Simulation summary

| formula | symmetry | case | theory | remark | result |
|---|---|---|---|---|---|
| α-trisilicon tetranitride | - | Re substituting for Si, 6c Wyckoff site, 4 N neighbors, mean distance 1.74 Å | HSE06 hybrid DFT | spin-orbit coupling matters here, and is left out; less sure for a partly filled d or f shell; a charge may not be stable; an unsure finite-size correction; the carriers may be the host's own; the host's gap may be too narrow | transition level (−5/−4) above E_v 6.06 eV; transition level (−5/−4) below E_c 0.07 eV |
| disilicon dinitride oxide | #36 | Ru in an interstitial position | DD-RSH-CAM | a lower state may be missing; less sure for a partly filled d or f shell; a charge may not be stable; the carriers may be the host's own; the host's gap may be too wide; this method missed its lab check | triple donor level (+2/+3) above E_v 0.23 eV; triple donor level (+2/+3) below E_c 7.88 eV |
| monoclinic zirconium oxide | #14 | Sn substituting for Zr | G₀W₀@r2SCAN + r2SCAN relaxation energies | the host's gap may be too narrow; the carriers probably lie mostly on the host's atoms; not converged with the cell's size; not checked against measurements | transition level (−2/0) above E_v 4.50 eV |
| indium gallium zinc oxide | #10 | N substituting for O, cation-ordered structure, O site coordinated by 3 In + 1 Zn (mean distance 2.12 Å), total magnetic moment 0 μB for q = +5 and 1 μB for q = +4 | HISS | it has rearranged away from the named sites; an unsure charge correction; this method missed its lab check | transition level (+4/+5) above E_v 0.65 eV; transition level (+4/+5) below E_c 3.39 eV |
| Ge replacing one Se atom in isolated 1L puckered GeSe | - | - | dielectric-dependent range-separated hybrid r2SCAN | depends on the cell's size; an unsure charge correction; such values missed their lab check | double donor level (+1/+2) above E_v -0.31 eV; double donor level (+1/+2) below E_c 2.96 eV; ε(+2/+1) − E_vac -5.82 eV |
| 4H-carborundum | #186 | complex formed by O substituting for C and As substituting for Si, energetically preferred configuration in each charge state | DD-r2SCAN | not checked against measurements | double donor level (+1/+2) above E_v 0.75 eV; dε(+2/+1)/dP, referenced to the VBM 5 meV/GPa; d(E_C − E_T)/dp, +2/+1 level -2 meV/GPa |
| zinc-blende ZnSe | F-43m | interstitial B | DD-RSH-CAM | a lower state may be missing; this method missed its lab check | transition level (+1/+3) above E_v 1.18 eV; transition level (+1/+3) below E_c 1.90 eV; donor level (0/+1) above E_v 2.37 eV; donor level (0/+1) below E_c 0.71 eV; acceptor level (−1/0) above E_v 2.64 eV; acceptor level (−1/0) below E_c 0.45 eV |
| substitutional N on the O site in amorphous In-Ga-O (In:Ga = 2:1) | - | O site coordinated by two Ga (1.85, 2.23 Å) and two In (2.17, 2.18 Å) in the pristine host | r2SCAN meta-GGA | a learned potential made the glass; not checked against measurements, and a related check on crystals missed; one site in one model | transition level (−1/+1) above E_v 0.88 eV |
| substrate-free 1L-GaSe with one adsorbed Se atom | - | - | HSE06 hybrid DFT | the defect holds the carrier little better than the perfect sheet does; such values missed their lab check | double donor level (+1/+2) above E_v -0.39 eV; double donor level (+1/+2) below E_c 3.24 eV; ε(+2/+1) − E_vac -6.70 eV |
| zinc-blende SiGe | F-43m | interstitial Si, an ordered alloy, net spin 1 μB at charge +1 and 0 μB at charge 0 | HISS | one charge is never the lowest (negative U); this method missed its lab check | donor level (0/+1) above E_v 0.31 eV; donor level (0/+1) below E_c 1.04 eV |
| cubic yttrium(III) oxide | #206 | Pt in an interstitial position | DD-RSH-CAM | a lower state may be missing; spin-orbit coupling matters here, and is left out; less sure for a partly filled d or f shell; the host's gap may be too wide; this method missed its lab check | transition level (+2/+4) above E_v 2.51 eV; transition level (+2/+4) below E_c 4.57 eV; transition level (0/+2) above E_v 3.42 eV; transition level (0/+2) below E_c 3.66 eV; transition level (−2/0) above E_v 5.12 eV; transition level (−2/0) below E_c 1.96 eV |
| substitutional Pt on the Se site in freestanding 2H-MoSe2 monolayer | - | - | HSE06 hybrid DFT | depends on the cell's size; such values missed their lab check | donor level (0/+1) above E_v -0.21 eV; donor level (0/+1) below E_c 2.19 eV; ε(+1/0) − E_vac -5.94 eV |
| excess Na atom in non-crystalline Si4O5N2 | - | ensemble mean over amorphous models, lowest-energy site in each | r2SCAN+rVV10 on r2SCAN geometries | not checked against measurements; a learned potential made the glass; charge or spin leaves the guest in some cells | donor level (0/+1) above E_v 2.71 eV |
| elemental silicon-I | - | complex formed by H in an interstitial position and Fe in an interstitial position, total magnetic moment 3 μB for q = +2 and 2 μB for q = +1, metastable configuration at q = +2 | HSE06 hybrid DFT | - | double donor level (+1/+2) above E_v 0.10 eV; double donor level (+1/+2) below E_c 1.04 eV |
| a vacancy of Ga in free-standing monolayer GaTe | - | - | dielectric-dependent range-separated hybrid r2SCAN | such values missed their lab check | double acceptor level (−2/−1) above E_v 2.95 eV; double acceptor level (−2/−1) below E_c -0.11 eV; ε(-1/-2) − E_vac -3.14 eV |
| 2H-tungsten(IV) selenide | - | Sr substituting for W | HSE06 hybrid DFT | not converged with the cell's size | acceptor level (−1/0) above E_v 0.24 eV; acceptor level (−1/0) below E_c 1.28 eV; double acceptor level (−2/−1) above E_v 1.08 eV; double acceptor level (−2/−1) below E_c 0.44 eV |
| wurtzite GaN | P63mc | interstitial Pt | G₀W₀@r2SCAN + r2SCAN relaxation energies | a lower state may be missing; spin-orbit coupling matters here, and is left out; less sure for a partly filled d or f shell; the host's gap may be too narrow; not converged with the cell's size; not checked against measurements | double donor level (+1/+2) above E_v 0.79 eV; donor level (0/+1) above E_v 1.54 eV |
| 2H-molybdenum(IV) sulfide | #194 | W in an interstitial position | r2SCAN+rVV10 with HSE06 band edges | a lower state may be missing; spin-orbit coupling matters here, and is left out; less sure for a partly filled d or f shell | triple donor level (+2/+3) above E_v 0.35 eV; triple donor level (+2/+3) below E_c 1.12 eV; double donor level (+1/+2) above E_v 0.68 eV; double donor level (+1/+2) below E_c 0.80 eV |
| vanadium on Pt's site in free-standing monolayer 1T-PtSe2 | - | - | dielectric-dependent range-separated hybrid r2SCAN | such values missed their lab check | donor level (0/+1) above E_v 0.28 eV; donor level (0/+1) below E_c 2.19 eV; ε(+1/0) − E_vac -6.16 eV; acceptor level (−1/0) above E_v 1.45 eV; acceptor level (−1/0) below E_c 1.02 eV; ε(0/-1) − E_vac -4.99 eV |
| Sn_Si defect in a free-standing WSi2N4 monolayer | - | - | r2SCAN+rVV10 with spin–orbit coupling | such values missed their lab check | acceptor level (−1/0) above E_v 0.55 eV; acceptor level (−1/0) below E_c 1.67 eV; ε(0/-1) − E_vac -4.66 eV |
| Ge_Sn defect in a free-standing SnO monolayer | - | - | r2SCAN+rVV10 with spin–orbit coupling | one charge is never the lowest in HSE06 (negative U); such values missed their lab check | donor level (0/+1) above E_v 0.08 eV; donor level (0/+1) below E_c 3.33 eV; ε(+1/0) − E_vac -5.78 eV |
| substitutional Ga on the W site in freestanding 2H-WS2 monolayer | - | - | HSE06 hybrid DFT | such values missed their lab check | acceptor level (−1/0) above E_v 1.33 eV; acceptor level (−1/0) below E_c 1.03 eV; ε(0/-1) − E_vac -4.78 eV |
| ScAl7N8 | Cm | Sn on Al's site, an ordered alloy, on the 2a site with 4 N neighbours at a mean 1.91 Å | DD-RSH-CAM | a charge may not be stable; this method missed its lab check | double acceptor level (−2/−1) above E_v 5.77 eV; double acceptor level (−2/−1) below E_c 0.25 eV; triple acceptor level (−3/−2) above E_v 5.96 eV; triple acceptor level (−3/−2) below E_c 0.06 eV |
| In_Bi defect in a free-standing BiOCl monolayer | - | - | r2SCAN+rVV10 | the carrier is lower when delocalised; such values missed their lab check | transition level (0/+2) above E_v -0.29 eV; transition level (0/+2) below E_c 3.49 eV; ε(+2/0) − E_vac -8.00 eV |